{"compound": "Sc5SnGe2", "space_group": "I4/mcm", "method": "r2SCAN meta-GGA", "energy of formation [eV per atom]": -0.8}
{"compound": "La3Au8Ga3", "space_group": "C2/m", "method": "r2SCAN meta-GGA", "energy of formation [eV per atom]": -0.7}
{"compound": "NaCr2MoF8", "space_group": "C2/m", "method": "r2SCAN+U", "volume [Å³ per atom]": 14}
{"compound": "Rb3(SeO4)F", "space_group": "P-43m", "method": "r2SCAN meta-GGA", "nearest neighbours (Se–O) [Å]": 1.65, "nearest neighbours (Rb–F) [Å]": 2.88}
{"compound": "KBSe4", "space_group": "C2/c", "method": "r2SCAN+rVV10", "volume [Å³ per atom]": 27}
{"compound": "La5Pd2Ga", "space_group": "I4/mcm", "method": "r2SCAN meta-GGA", "plasma frequency [eV]": 1.64, "rms Fermi velocity [×10⁵ m/s]": 2.34, "resistivity times mean free path [×10⁻¹⁶ Ω m²]": 47.8, "lowest plasma frequency [eV]": 1.52, "highest plasma frequency [eV]": 1.70, "resistivity times mean free path along best axis [×10⁻¹⁶ Ω m²]": 45.8}
{"compound": "Cs2Au3Tl", "space_group": "Pmma", "method": "r2SCAN meta-GGA", "electrons per atom (filled shells, Cs 5p)": 6.0, "band centre from the Fermi level (filled shells, Cs 5p) [eV]": -9.98, "electrons per atom (filled shells, Au 5d)": 9.8, "band centre from the Fermi level (filled shells, Au 5d) [eV]": -4.06, "electrons per atom (filled shells, Tl 6s)": 1.6, "band centre from the Fermi level (filled shells, Tl 6s) [eV]": -6.36}
{"compound": "BaPdCuGe2", "space_group": "I-4m2", "method": "r2SCAN meta-GGA", "mean Bader charge (Ba) [e]": 1.29, "mean Bader charge (Pd) [e]": -0.61, "mean Bader charge (Cu) [e]": -0.10, "mean Bader charge (Ge) [e]": -0.29}
{"compound": "Y8Ni2Pd", "space_group": "C2/m", "method": "r2SCAN meta-GGA", "volume [Å³ per atom]": 26}
{"compound": "Ag8Ga2Al3", "space_group": "C2/m", "method": "r2SCAN meta-GGA", "volume [Å³ per atom]": 18}
{"compound": "Cu2NiGeO4", "space_group": "Fmm2", "method": "r2SCAN+U", "mean Bader charge (Cu) [e]": 0.74, "mean Bader charge (Ni) [e]": 1.20, "mean Bader charge (Ge) [e]": 2.39, "mean Bader charge (O) [e]": -1.27}
{"compound": "Ba2Ge5Si3O18", "space_group": "P-6", "method": "r2SCAN meta-GGA", "distance to the next valence band [eV]": 0.08}
{"compound": "CaPd2Zn9", "space_group": "I4_1/amd", "method": "r2SCAN meta-GGA", "energy of formation [eV per atom]": -0.4}
{"compound": "CaLa2Cu3", "space_group": "P4/mmm", "method": "r2SCAN meta-GGA", "wavelength (dip in reflectance) [nm]": 610, "reflectance (dip in reflectance) [%]": 46}
{"compound": "Ta3O6N", "space_group": "Cm", "method": "r2SCAN shifted to the HSE06 gap", "refractive index at long wavelengths": 2.19, "electronic permittivity": 4.80, "refractive index at 589 nm": 2.27, "birefringence at long wavelengths": 0.028, "birefringence at 589 nm": 0.031, "Abbe number": 21}
{"compound": "BaRuSn3", "space_group": "I4mm", "method": "r2SCAN meta-GGA", "interband ε2 (0.5 eV)": 56, "interband ε2 (0.75 eV)": 33, "interband ε2 (1 eV)": 29, "interband ε2 (1.25 eV)": 38, "interband ε2 (1.5 eV)": 23, "interband ε2 (2 eV)": 13}
{"compound": "Na6TiCl8", "space_group": "R-3m", "method": "r2SCAN+U shifted to the HSE06 gap", "onset of direct absorption at 10 per μm [eV]": 6.78, "direct absorption at 589 nm [per μm]": 0.00, "efficiency of an ideal solar cell 0.5 μm thick by direct absorption [%]": 0.4}
{"compound": "Cs4CeO4", "space_group": "C2/m", "method": "r2SCAN+rVV10", "mean electron mass [electron masses]": 20.00}
{"compound": "LaSi10", "space_group": "P6_3/mmc", "method": "r2SCAN meta-GGA", "interband ε2 (0.5 eV)": 94, "interband ε2 (0.75 eV)": 67, "interband ε2 (1 eV)": 41, "interband ε2 (1.25 eV)": 44, "interband ε2 (1.5 eV)": 44, "interband ε2 (2 eV)": 41}
{"compound": "Ca3Mg5Ag", "space_group": "P-62m", "method": "r2SCAN meta-GGA", "energy of formation [eV per atom]": -0.1}
{"compound": "Ag2ZnGa", "space_group": "P4/mmm", "method": "r2SCAN meta-GGA", "states at the Fermi level [per eV per atom]": 0.23}
{"compound": "Ca3Y3Sn4", "space_group": "Amm2", "method": "r2SCAN meta-GGA", "elastic constant (C44) [GPa]": 32.0, "elastic constant (C55) [GPa]": 38.3, "elastic constant (C66) [GPa]": 42.1}
{"compound": "SrCu2GeSe4", "space_group": "Ama2", "method": "r2SCAN meta-GGA", "shear modulus [GPa]": 25.1, "Young's modulus [GPa]": 63.9, "Poisson ratio": 0.27, "density [g/cm³]": 5.24, "hydrostatic bulk modulus [GPa]": 45.8, "universal anisotropy index": 0.25, "measured": "density 5.279 g/cm³ (orthorhombic, single crystal, from X-ray cell)"}
{"compound": "CsCuUSe3", "space_group": "Cmcm", "method": "r2SCAN+rVV10 shifted to the HSE06 gap", "calculated onset above band gap [eV]": 0.24, "onset of direct absorption at 10 per μm [eV]": 2.46, "direct absorption at 589 nm [per μm]": 0.00, "efficiency of an ideal solar cell 0.5 μm thick by direct absorption [%]": 14.0}